formula  symmetry  system  theory  remark  result
NiRu3Mo2  P3m1  -  HSE06 hybrid DFT  -  theoretical band-gap energy 0.0 eV
melilite-type FeBa2Ge2O7  -  -  r2SCAN meta-GGA  -  largest atomic spin magnetic moment 3.446 μ_B
RuBa2LiO6  Fm-3m  (110)-oriented surface, 11.3 Å thick film  optB88-vdW  -  theoretical band-gap energy 0.0 eV
Co6TaTi5  -  (010) thin film, ≈12-Å-thick layer, film plane {110} in the underlying cubic frame  r2SCAN meta-GGA  doubtful  magnetization M 0.3 μB per atom
Rh3Nb  Pm-3m  Pd_Rh defect, doped with 16.7% palladium  vdW-DF-cx  -  mean density of states in a window of roughly ±0.4 eV centred on EF 0.654 states/eV per atom
MnBiSe2Br  Pnma  (001) surface, 12.7 Å film  r2SCAN meta-GGA  not the ground state  γ_surf 0.3 J m-2
GaIn4P3Sb2  I-4m2  neutral V_P defect (next to 2 Ga and 2 In), 30-atom host supercell, chemical potentials taken from the elemental phases  DFT (PBEsol)  -  ΔEf 2.4 eV
Al2Ga2NP3  R3m  (11-20)-oriented surface, 3.7 Å thick film  DFT-LDA  -  conduction band minimum below the vacuum level 3.7 eV